Simulation summary

* (101) surface of α-cristobalite SiO2 with 4.9 Q³ silanols/nm², band of the antisymmetric C-H stretch of CH3 bonded to C (one mode per cell) at the reacting site after the step Hf-O-H* + ZnEt2 → Hf-O-ZnEt* + C2H6 (earlier: HfCl4 binds at O-H and loses Cl as HCl, then H2O replaces the grafted group's Cl with OH, releasing HCl (three times)), slab model with a cell area of 1.6 nm²: GGA-PBEsol (remark: another conformer than in r2SCAN+rVV10; the product may have lower forms) average interatomic distance in the bonds that stretch 1.103 angstrom